InGa5AlP7 (space group R3m)
functional: PBEsol
B0: 82 GPa

Sc4MgAg (space group P4/mmm)
functional: PBEsol
B0: 59 GPa

BaPb2MgO (space group P4/mmm)
functional: r2SCAN
B0: 45 GPa

RuPdZn2 (space group Fm-3m)
functional: PBEsol
B0: 190 GPa